Simulation summary

When the reaction O-H* + O-Ge(OH)3* → (O)2Ge(OH)2* + H2O (condensation; following O-H* + GeCl4 → O-GeCl3* + HCl and then O-GeCl3* + H2O → O-GeCl2(OH)* + HCl and then O-GeCl2(OH)* + H2O → O-GeCl(OH)2* + HCl and then O-GeCl(OH)2* + H2O → O-Ge(OH)3* + HCl; the grafted Ge is bonded to one O of the surface) on a-SiO2 at a surface coverage of 4.1 OH/nm² (simulation box cross-sectional area: 1.45 nm2) is calculated with r2SCAN+rVV10 (remark: not checked against measurements; one patch of a glass that a learned potential made), the activation barrier is 0.58 eV.

When the etch step F2(g) → F (on a further Ge) + F (on the site's neighbour Ge and the site's own Ge), with the surface's Ge-Ge (the named bond) parted (the first reaction of F2 near the Ge-Ge back bond of (*Ge)2GeF2; once the site has reacted with 1 HF) on Ge(111) surface with each topmost Ge atom bonded to one H atom (simulation box with 1.25 nm² in-plane area) is calculated with r2SCAN+rVV10 (remark: this method missed its lab check on barriers; another bond may react more easily; no saddle was found), the activation barrier (from the start of the path) is 0.00 eV.

We ran rev-vdW-DF2//r2SCAN+rVV10 on the etch step (*Si)SiF3 + HF(g) + NH3(g) → *SiH + NH3(g) + SiF4(g) (HF breaking the last Si-Si back bond, with NH3 as the proton's relay; once the site has reacted with 2 HF) on Si(110), with one H on each top Si atom (1.25 nm² cell) (remark: r2SCAN+rVV10 missed its lab check on barriers) and found that its activation barrier (from the adsorbed state) is 0.51 eV.